DFT results

compound; symmetry; functional; remark; energy of mixing from Ca3GeO and Ca3SiO in the Pm-3m structure [meV/atom]
Ca6SiGeO2; Fm-3m, #225; BEEF-vdW; doubtful: the cell and its end members may not have kept one structure; 0.275